DFT results

Compound & Symmetry & System & Theory & Remark & Surface energy [J/m2] \\
\hline
AuGaZr (11-20) & P-6m2, No. 187 & 6.5 Å film & r2SCAN+SOC & - & 1.80 \\
Nb2Co & I4/mcm & (101) surface, 5.7 Å film & DFT-HSE06 & doubtful: it includes the strain energy of another functional's geometry & 2.80 \\
AsAuSr (11-20) & P-6m2, No. 187 & 11.0 Å film & r2SCAN+rVV10 & doubtful: it includes the strain energy of another functional's geometry & 0.96 \\
TiGa2F8 & C2/m & (010) surface, 10.3 Å film & DFT-r2SCAN & - & 0.41 \\